Calculated properties

[r2SCAN+U] Fe2PaWO8 (I-4m2): average volume per atom = 12.2 Å^3/atom
[r2SCAN meta-GGA] KAuP2 (C2/c): average Bader charge of K = 0.79 e, average Bader charge of Au = -0.30 e, average Bader charge of P = -0.25 e
[r2SCAN meta-GGA] Sc2TeSe (R-3m): electric field gradient Vzz at Sc = 0.14 ×10²¹ V/m², electric field gradient asymmetry η at the scandium nucleus = 0.00, abs(CQ) for Sc = 0.738 MHz, max. NQR freq. (Sc) = 0.158 MHz, electric field gradient Vzz at Te = 5.27 ×10²¹ V/m², electric field gradient asymmetry η at the tellurium nucleus = 0.00
[r2SCAN meta-GGA] CoRh2Ir9 (P4/mmm): fractional change in magnetic moment per fractional change in volume = 1.59, B = 341 GPa